Simulation summary

all-amorphous Al2O3-on-InGaZnO4 stack, O atom (bonded to 1 Ga at 1.83 Å, 1 Al at 1.86 Å and 1 Zn at 1.98 Å; 3.0 Å from the defect's centre; 0.8 Å into the amorphous InGaZnO4 from the interface) at a Ga vacancy with added 2 H (charge -1; 2.3 Å into the amorphous InGaZnO4 from the interface) in a stack by r2SCAN ΔSCF on HSE06 geometries (remark: atoms' shifts narrowly missed their lab check; one small model of the interface; includes a wider rearrangement of the stack; an unsure alignment; the passivant doesn't stay bonded at the defect) -> core-level O 1s binding-energy shift (relative to the same atom without the defect) 0.14 eV
cubic boron nitride, nitrogen vacancy defect neighboring carbon incorporated on the nitrogen sublattice, charge -1, spin 1/2, about Cs symmetry, nucleus: B with 4 N at 1.54 to 1.57 Å, 5.16 Å from the atom with the most spin, mean of 2 alike by DFT-HSE06 -> quadrupole coupling eQVzz/h of ¹¹B -0.31 MHz, field-gradient asymmetry η 0.11, net spin on the atom (in its Voronoi cell) 0.009 electrons, net s spin on the atom (in its PAW sphere) 0.002 electrons, net p spin on the atom (in its PAW sphere) 0.005 electrons
hydroxylated α-cristobalite SiO2(101) (single silanols, 4.9 OH/nm²), reaction O-AlEt2* + N2H4 → O-AlEt(NHNH2)* + C2H6 (co-reactant's ligand exchange; following O-H* + AlEt3 → O-AlEt2* + C2H6; the grafted Al is bonded to one O and one OH of the surface), slab area 1.63 nm² per cell by HSE06-D3(BJ)//r2SCAN+rVV10 (remark: r2SCAN+rVV10 missed its lab check on barriers) -> activation barrier (from the adsorbed state) 0.90 eV, transition-state energy (relative to the separated reactants) -0.32 eV, reverse barrier (from the adsorbed products) 0.54 eV
homogeneous gas-phase protolytic reaction between SiH3N(CH3)2 and CH3C(O)OH producing SiH3OC(CH3)(O) and HN(CH3)2 by PW6B95-D3(BJ)//ωB97X-D3(BJ) -> reaction enthalpy at 298 K -34.8 kJ/mol
reaction MeCpH* → (MeCp)* + H* on Hf/N-terminated HfN(100), MeCpH: 1-methylcyclopentadiene by r2SCAN+rVV10//rev-vdW-DF2 (remark: the same calculation in rev-vdW-DF2 missed its lab check) -> activation barrier from the adsorbed reactant 0.73 eV, energy of the transition state relative to the gas-phase reactant -1.46 eV
baddeleyite-type hafnium oxide, hydrogen interstitial neighboring titanium incorporated on the hafnium sublattice, charge 0, C1 symmetry, atom: the defect's H, with 1 O and 1 Ti as neighbours by DFT-r2SCAN -> bond angle O-H-Ti 73 degrees, distance H···O (to the nearest acceptor that the O-H faces) 1.8 Å, distance O···O (to the nearest acceptor that the O-H faces) 2.58 Å, angle O-H···O (to the nearest acceptor that the O-H faces) 134 degrees
O vacancy with added N near the interface of La-doped HfO2/SiO2 on Si(001), first SiO2/HfO2 interface (no. 2), 0.2 Å into the amorphous HfO2 by HISS (remark: one site in one model; includes a wider rearrangement of the stack; a lower structure may be missing; not checked against measurements) -> binding energy (positive if bound) relative to a free N atom (Fermi level at the VBM of Si) 1.47 eV, binding energy (positive if bound) relative to a free N atom (Fermi level at mid-gap of Si) 3.56 eV, binding energy (positive if bound) relative to a free N atom (Fermi level at the CBM of Si) 5.68 eV
amorphous oxide of Ga and Zn in the atomic ratio 5:1, H atom (of a hydroxyl; nearest O at 0.972 and 1.89 Å; its O has Ga at 1.97 Å (which has 4 O), Ga at 2.22 Å (5 O), Zn at 2.22 Å (5 O)) at interstitial H (charge -1; as a hydroxyl; nearest metals Ga at 2.2 Å, Zn at 2.5 Å, Ga at 2.5 Å, Ga at 2.7 Å and Ga at 3.1 Å) by DFT-r2SCAN (remark: such values missed their lab check, which had only other elements; a learned potential made the glass; metals trap two of the electrons; includes a lasting rearrangement of the glass) -> quadrupole coupling C_Q of ²H 0.268 MHz, field-gradient asymmetry η 0.06